Computed values

Within r2SCAN+rVV10, a (150) slab of Cu₂LaSb₂ (No. 63) is found to have a work function of 3.96 eV.

A (10-11) slab of N₂OZr₆ (No. 162) was studied in r²SCAN, where its work function equals 2.95 eV.

A (215) slab of AlCd₄Y₅ (No. 123) was studied in r²SCAN, where its work function equals 3.31 eV.

A (010) slab of Cu₅P₃Sr (No. 63) was studied in r²SCAN, where its work function equals 4.33 eV.

Within r²SCAN, the (11-1) surface of Pd4Cu3 (C2/m) is found to have a work function of 4.83 eV.

Within r²SCAN, the (010) surface of Sr2CaReO6 (P21/c) is found to have a work function of 3.19 eV.

Within r²SCAN, a (011) slab of CuNi₂Zr₂ (No. 71) (ISPIN = 1) is found to have a work function of 3.56 eV.

Within r²SCAN, a (11-22) slab of Hf₅NSi₃ (No. 193) is found to have a work function of 3.77 eV.

The (112) surface of Fe4AlSi3 (P4/mmm) (no spin) was studied in r²SCAN, where its work function equals 4.86 eV.

Within r²SCAN, a (0001) slab of Ge₃Hf₅N (No. 193) is found to have a work function of 3.31 eV.

Within r²SCAN, a (111) slab of Ga₁₆Pd₃Y₄ (No. 123) is found to have a work function of 3.93 eV.

Within r²SCAN, a (111) slab of cubic Sn₃Y is found to have a work function of 3.94 eV.

A (111) slab of B₆Ta₅ (No. 65) was studied in r²SCAN, where its work function equals 4.33 eV.

A (114) slab of Bi₃In₄Pb (No. 140) was studied in r²SCAN, where its work function equals 4.13 eV.

A (30-1) slab of Ca₅Cu₂ (No. 15) was studied in r²SCAN, where its work function equals 2.83 eV.

Within r²SCAN, the (10-12) surface of Ti4AlBN2 (P63/mmc) is found to have a work function of 3.80 eV.

A (0001) slab of Sb₁₀Se₃ (No. 166) was studied in r2SCAN+D4, where its work function equals 4.23 eV.

A (110) slab of GaNi₂Pt (No. 123) was studied in r²SCAN, where its work function equals 4.51 eV.

Within r²SCAN, a (001) slab of CuPr₂Si₂ (No. 12) is found to have a work function of 2.73 eV.

Within r²SCAN, a (111) slab of B₆Fe₂₀Mn₃ (No. 225) is found to have a work function of 4.20 eV.

A (210) slab of HfMnSi (No. 62) was studied in r²SCAN, where its work function equals 4.43 eV.

Within r2SCAN+rVV10, the (210) surface of BiPdSe (P213) is found to have a work function of 4.69 eV.

Within r²SCAN, a (041) slab of Bi₂Rb₃Tl₃ (No. 63) is found to have a work function of 2.47 eV.

Within r²SCAN, a (11-28) slab of As₂Dy₂Ni (No. 194) (ISPIN = 1) is found to have a work function of 3.55 eV.